Calculated properties

H$_2$ dissociation (H$_2$* → 2 H*) on Ir(111) with 1.2 preadsorbed Cp ligands per nm², lateral cell area: 1.61 nm² by r²SCAN+rVV10//rev-vdW-DF2 (remark: the same calculation in rev-vdW-DF2 missed its lab check on clean surfaces' barriers; the saddle is mainly another motion than the bond's breaking) => energy barrier for the surface reaction from the adsorbed initial state 0.11 eV, E$_a$,rev (from separately adsorbed products) 1.18 eV, energy of the activated complex relative to the reactant in the gas phase 0.02 eV
PF$_2$* → PF* + F* on Rh(100) by optB88-vdW//rev-vdW-DF2 (remark: the same calculation in rev-vdW-DF2 missed its lab check) => energy barrier for the surface reaction from the adsorbed initial state 0.43 eV
Mo((CH$_3$)$_3$CN)2Cl$_2$* -> Mo((CH$_3$)$_3$CN)Cl$_2$* + (CH$_3$)$_3$CN* on Mo(110) with 11.4×10¹⁴ O cm⁻² preadsorbed, lateral cell area: 1.75 nm² by r²SCAN+rVV10//rev-vdW-DF2 (remark: the same calculation in rev-vdW-DF2 missed its lab check on clean surfaces' barriers; the layer rearranges into a higher form than its reference, and a lower one may exist; it may split as it lands; the layer has a lower arrangement that the search missed) => energy barrier for the surface reaction from the adsorbed initial state 1.08 eV
the reaction Ru(chd)(CO)3* → Ru(cyclo[CH2CHCHCHCHCH])(CO)3* + H* on Ru(10-15) precovered with 5.9 NH per nm², 1.69 nm² cell, chd: 1,3-cyclohexadiene by rev-vdW-DF2 (remark: this method missed its lab check on clean surfaces' barriers; the layer rearranges into a higher form than its reference, and a lower one may exist; an adsorbed state may be short-lived; the search may have missed a lower arrangement of the layer; DFT didn't follow the whole path) => energy barrier for the surface reaction from the adsorbed initial state 1.37 eV
the reaction AlH(CH3)2* → Al(CH3)2* + H* on Al-terminated RuAl(100) precovered with 22.3 Ru per nm², 1.07 nm² cell by rev-vdW-DF2 (remark: this method missed its lab check on clean surfaces' barriers; a bond is so stretched that an adsorbate may be little more than its pieces; the program warned about an electronic state; an adsorbed state may be short-lived; it may split as it lands; the layer has a lower arrangement that the search missed; the layer is metastable; the top lies below the separated reactants or products) => energy barrier for the surface reaction from the adsorbed initial state -0.01 eV
reaction SiH3CH3* → CH3* + SiH3* on Si-terminated CoSi2(111) precovered with 0.7 iPr-dad per nm², 1.49 nm² cell, iPr-dad: 1,4-diisopropyl-1,4-diazabutadiene by RPBE//rev-vdW-DF2 (remark: the reactant is unbound in this method, so this means little) => energy barrier for the surface reaction from the adsorbed initial state 2.21 eV
reaction cyclo[CCCHCHCHCH]* → CCHCHCHCHC* on Mo/Si-terminated tetragonal MoSi2(110) by r²SCAN+rVV10//rev-vdW-DF2 (remark: the same calculation in rev-vdW-DF2 missed its lab check) => energy barrier for the surface reaction from the adsorbed initial state 2.21 eV